First-principles data

At the HSE level, the neutral hydrogen interstitial in Al11FeLa (No. 2) (supercell size: 26 atoms) shows a density of states within about 0.4 eV of the Fermi level of 0.348 states/eV per atom.

According to rVV10, arsenic on the sulfur site (site 3 of 3) in Sn4S3Se3Te2 (No. 6) (1 in every 6 substituted) has a substitution energy of 1.02 eV.

At the r²SCAN level, gallium on the lead site in PbUO4 (No. 57) (1 in every 4 substituted) shows a net spin moment of the cell of 1 μB and a largest spin moment on one atom of 0.425 μB.

At the HSE level, PtBaTeO6 (No. 149) shows a volume of 15.4 Å³/atom.

According to GGA-PBEsol, aluminum on the silicon site in Pd5Si (No. 63) (1 in every 6 substituted) has a density of states within about 0.4 eV of the Fermi level of 0.729 states/eV per atom.

At the HSE level, neutral antisite tungsten on the zirconium sublattice in WZrN2 (No. 187) (supercell size: 32 atoms) shows a density of states within about 0.4 eV of the Fermi level of 0.310 states/eV per atom.

According to HISS, tantalum on the niobium site (next to 6 Nb, 5 Si and 4 Ti) in Nb5Ti5Si6 (No. 38) (1 in every 10 substituted) has a density of states within about 0.4 eV of the Fermi level of 0.496 states/eV per atom.

At the r²SCAN level, the (1 0 1) surface of Al2Ta2Hf (No. 127) (thickness t = 10.8 Å) shows a mean distance to the nearest neighbour of 2.668 Å, a distance between the film's outermost nuclei of 9.613 Å and a shortest distance between two atoms of 2.537 Å.

According to GGA-PBEsol, CrAgCuCs2Te4 (No. 8) has a net moment of 0.31 μB/atom.

At the r²SCAN level, a neutral vacant zinc site in Al3Zn2La2 (No. 11) (supercell size: 28 atoms) shows a mean outward shift of the defect site's first shell of neighbours of -0.231 Å and a largest shift of a host atom of 1.332 Å.

At the r²SCAN level, full-Heusler PbPd2Dy shows a volume of 20.1 Å³/atom.

According to r²SCAN+rVV10, the neutral lithium interstitial in AlGa5PSb5 (No. 1) (24-atom supercell, referenced to the pure elements) (remark: doubtful) has a defect formation energy of -0.21 eV.

According to MACE-MPA-0 (machine-learned potential), a neutral vacant oxygen site (next to 2 Si) in GeSiN2O (No. 25) (40-atom supercell, referenced to the pure elements) has a defect formation energy of 5.82 eV.

At the HSE12s level, the (10-10) surface of NiAs-type niobium monosulfide (thickness t = 14.1 Å) shows a calculated band gap of 0.00 eV.

At the HISS level, the (0 1 0) surface of Ir3Ti4 (No. 2) (thickness t = 11.5 Å) shows a work function of 4.00 eV.

According to GGA-PBEsol, BaSrSnTiO6 (F-43m) has a mean electronic relative permittivity of 5.126, a long-wavelength refractive index (mean over directions) of 2.264 and a birefringence (extraordinary less ordinary index) of 0.000.

At the r²SCAN level, lanthanum on the strontium site in Sn3ZnAg4Sr2 (No. 21) (1 in every 6 substituted) shows a density of states within about 0.4 eV of the Fermi level of 0.430 states/eV per atom.

According to PET-OMat-S (machine-learned potential), Hg substituting for Au in Hf4Pt3Au (Pm) (1 in 4) has a substitution energy of 1.31 eV.

According to HSE, MgCdCu3Ga (P63mc) has a calculated band gap of 0.00 eV.

At the r²SCAN level, the (11-20) surface of AlTaN2 (No. 156) (thickness t = 4.7 Å) shows an electron affinity of 3.16 eV.

According to r²SCAN, MoHfO5 (No. 6) (remark: doubtful) has a hole mass (harmonic mean over directions) of 2.788 m_e.

At the r²SCAN level, the (10-10) surface of β-diniobium carbide (No. 162) (thickness t = 20.2 Å) shows a mean distance to the nearest neighbour of 2.158 Å, a distance between the film's outermost nuclei of 18.66 Å and a shortest distance between two atoms of 2.027 Å.

According to HSE03, the (110) surface of FePt4Zn (P4/mmm) (3.9 Å film) (remark: doubtful: it includes the strain energy of another functional's geometry) has a surface energy of 1.93 J/m2.

According to GGA-PBEsol, a neutral N vacancy in La2CoNiN (P4/mmm) (30-atom cell) has a density of states within about 0.4 eV of the Fermi level of 0.707 states/eV per atom.